a-Ga-Zn-O (cation ratio Ga:Zn = 2:1), O atom (bonded to 2 Ga and 2 Zn; to 2 Ga and 1 Zn without the defect; 2.57 Å from the defect) at an O vacancy with one H 3.6 Å away (charge -1; as H on metal; the missing O was bonded to 2 Ga and 1 Zn; the metals nearest to the vacant site are Ga at 1.5 Å, Ga at 1.6 Å, Zn at 2.1 Å, Ga at 3.2 Å and Ga at 3.2 Å) by DFT (r2SCAN) (remark: not checked against measurements; a learned potential made the glass; metals trap two of the electrons; includes a lasting rearrangement of the glass; without the cell's charged background, about 0.2 eV higher per unit of positive charge; with the core hole its sign may differ) → O 1s binding energy shift without final-state effects, relative to the O average in the defect-free film -0.23 eV, initial-state O 1s core-level shift (CLS) from the same atom's binding energy in the pristine structure 0.02 eV
monoclinic ZrO2 in P21/c, Cd on Zr's site, net spin 0 μB at charge 0 and 1 μB at charge -1 by DD-r²SCAN (remark: a lower electronic state was found; one charge is never the lowest (negative U); one vibration describes it poorly; the host also self-traps holes; from an extrapolated curve; such barriers missed their lab check, and real ones can be far lower) → nonradiative hole capture barrier in the Marcus approximation, charge state -1 before capture 0.18 eV
beta-Si$_{3}$N$_{4}$, O replacing N paired with B replacing Si (O$_{\mathrm{N}}$–B$_{\mathrm{Si}}$), on the N site with 3 Si neighbours at a mean 1.74 Å, net spin 1 μB at charge -1 and 0 μB at charge -2, in a metastable form at charge -2 by hybrid DFT (HSE06) (remark: one charge is never the lowest (negative U); the pair isn't bound at some charges) → mass-weighted atomic displacement between the relaxed -1 and -2 charge states 2.19 amu^½ Å, maximum atomic displacement between charge states -1 and -2 0.20 Å
H-terminated Si(110) (one H per surface Si atom), etch step (*Si)(*SiH)SiI2 + HI(g) → (*Si)SiI3 + *SiH2 (HI breaking the Si-Si chain bond; once the site has reacted with 1 HI), 1.25 nm² cell by HSE06-D3(BJ)//r²SCAN+rVV10 (remark: not checked against measurements) → adsorption energy ΔE$_{ads}$ of the unreacted species (more negative = more strongly bound) -0.35 eV
alpha-quartz SiO2 in P3221, Te on O's site, charge +1, spin 1/2, about C1 symmetry, nucleus: Si with 3 O at 1.59 to 1.60 Å and 1 Te at 2.47 Å, 2.47 Å from the atom with the most spin, mean of 2 alike by PBEsol on HSE06 geometries → net unpaired spin inside the atomic Voronoi polyhedron 0.005 electrons
rock-salt MgO, Li replacing Mg paired with B replacing Mg (Li$_{\mathrm{Mg}}$–B$_{\mathrm{Mg}}$), charge -1, spin 1/2, about Cs symmetry, nucleus: Li with 6 O at 2.06 to 2.18 Å and 1 B at 2.50 Å, part of the defect, 2.5 Å from the atom with the most spin by hybrid DFT (HSE06) → smallest-magnitude principal value of the ⁷Li hyperfine tensor 1.98 MHz, intermediate-magnitude principal component of the ⁷Li HFC tensor 2.49 MHz, largest-magnitude principal value of the ⁷Li hyperfine tensor 4.83 MHz
vapor-phase conversion of Al(CH$_{3}$)$_{2}$Cl and SiF$_{4}$ into Al(CH$_{3}$)ClF and SiF$_{3}$CH$_{3}$ by exchange of ligands by ωB97X-D3(BJ) → Al–C bond distance (reacting bond, first reactant) 1.94 Å, BO_Mayer(Al–C) of the reacting bond in reactant 1 1.10, Hirshfeld partial charge on the Al atom of the first reactant 0.58 e, d(Si–F) of the reacting bond in the second reactant 1.57 Å, Mayer bond order in reactant 2 of the Si–F bond involved in the reaction 1.20, Hirshfeld charge of the silicon atom in the second reactant 0.69 e
monoclinic HfO$_{2}$, Ta replacing Hf paired with Al replacing Hf (Ta$_{\mathrm{Hf}}$–Al$_{\mathrm{Hf}}$), charge -1, spin 1/2, about C1 symmetry, nucleus: O with 1 Ta at 2.02 Å and 2 Hf at 2.09 to 2.12 Å, 2.02 Å from the atom with the most spin by DD-PBE0 on HSE06 geometries → a$_{iso}$(¹⁷O) 3.68 MHz, anisotropic ¹⁷O hyperfine coupling constant b (A∥ = a + 2b) -2.97 MHz, e²qQ/h for ¹⁷O -1.46 MHz, net unpaired spin inside the atomic Voronoi polyhedron 0.028 electrons
gaseous SnH3(NCO), name: trihydrido(isocyanato)tin by binary-encounter-Bethe (BEB) theory on G0W0 levels//ωB97X-D3(BJ) (remark: this method missed its lab check) → total electron-impact ionization cross section at the peak 9.54 Å²
single Ti atom adsorbed on the pristine β-Mo$_{2}$N(001) surface by RPBE (remark: the same calculation in r2SCAN+rVV10 missed its lab check on barriers) → E$_{d}$ (hopping, easiest direction) 0.505 eV
interstitial H in amorphous In-W oxide (In:W = 14:1), mean over sites by HSE06 + transition-state theory with r²SCAN prefactors (remark: a learned potential made the glass; not checked against measurements; in r2SCAN it would probably ionise first at most sites) → log10 rate constant (s⁻¹) at 100 °C for M–H → M′–H transfer over the lowest barrier, q = -1 0.7, log10 rate constant (s⁻¹) at 250 °C for M–H → M′–H transfer over the lowest barrier, q = -1 4.3, log10 rate constant (s⁻¹) at 400 °C for M–H → M′–H transfer over the lowest barrier, q = -1 6.2
polar orthorhombic (Pca21) Hf0.5Zr0.5O2 with Ga on 3.12% of the cation sites, Sc on 3.12% of the cation sites and compensating vacancies on 1.56% of the O sites, stress-free, one quasi-random Hf15Zr15GaScO63 cell, single domain, axis 1 the long one and 3 along the polarization as counted from fluorite by DFT (LDA) (remark: not checked against measurements) → piezoelectric strain coefficient d$_{33}$ -2.4 pm/V, piezoelectric strain coefficient d$_{31}$ -0.5 pm/V, piezoelectric strain coefficient d$_{32}$ -2.4 pm/V, piezoelectric strain coefficient d$_{15}$ -1.4 pm/V, piezoelectric strain coefficient d$_{24}$ 10.6 pm/V, d33,f (clamped film, along c) -3.40 pm/V
rutile-structured TiO$_{2}$, (101) film clamped to the lattice of SnO2, space group P1 by DD-PBE0 on r²SCAN+rVV10 geometries (remark: not checked against measurements) → computed band gap E$_{g}$ 3.3 eV
ordered Ga$_{0.5}$Al$_{0.5}$Sb in P$\bar{4}$m2, #115, P interstitial (P$_{\mathrm{i}}$), an ordered alloy by DD-RSH-CAM → nearest-neighbor P-Ga distance (charge state +1) 2.28 Å, nearest-neighbor P-Ga distance (charge state 0) 2.35 Å, nearest-neighbor P-Ga distance (charge state -1) 2.32 Å
polar orthorhombic (Pca21) Hf$_{0.5}$Zr$_{0.5}$O$_{2}$ with Mg on 6.25% of the cation sites and compensating vacancies on 3.12% of the O sites, (111) film at -2% biaxial strain, one quasi-random Hf15Zr15Mg2O62 cell, single domain, axis 1 the long one and 3 along the polarization as counted from fluorite by r²SCAN+rVV10 → clamped-ion piezoelectric constant e33 0.54 C m⁻², internal-strain term of e33 -1.79 C m⁻², elastic constant C33 without internal-strain relaxation 464 GPa
C-type Y$_{2}$O$_{3}$, N replacing O (N$_{\mathrm{O}}$), charge +2, C1 symmetry, atom: the defect's N, with 1 O and 3 Y as neighbours by DFT (r2SCAN) → on-site IFC along the stiffest principal axis (rest of the lattice fixed) 30.6 eV/Å², on-site force constant along the intermediate principal axis (all other atoms fixed) 8.87 eV/Å², on-site force constant along the softest direction (all other atoms fixed) 2.93 eV/Å²